Calculated properties

With r2SCAN meta-GGA, we obtain for an O vacancy near the interface of orthorhombic HfO2(100) on amorphous Al2O3 (5.1 Å deep in the a-Al2O3 layer measured from interface 2, bonded to 3 Al) (remark: one site in one model; a lower structure may be missing; the same calculation in HSE06 missed its lab check) a trap level E_t(+2/0) referenced to E_V of orthorhombic HfO2 of 2.49 eV.